Simulation summary

r2SCAN meta-GGA gives the recoil ejection of F from the surface of initially clean Al(100) with 0.8 F atoms added per nm² (kick along the outward normal to the F atom, which has 2 F-Al bonds to the surface and is outermost, 1.27 nm² cell at 0 K) a mean length of its F-Al bonds to the surface before the kick of 1.87 Å, a q(F) of the kicked atom (Bader partitioning, before recoil) of -0.98 e and a mean Bader charge on the bonded Al neighbors before the kick of 0.55 e.

r2SCAN meta-GGA predicts that the recoil ejection of F from the surface of fluorinated alpha-Al₂O₃ (0001) with 15.3 bridge-bonded F/nm² (kick 25° from the outward normal at a random open azimuth to the F atom, which has 2 F-Al bonds to the surface and is outermost, 1.37 nm² cell at 0 K) has a mean length of its F-Al bonds to the surface before the kick of 1.80 Å, a q(F) of the kicked atom (Bader partitioning, before recoil) of -0.86 e and a mean Bader charge on the bonded Al neighbors before the kick of 2.52 e.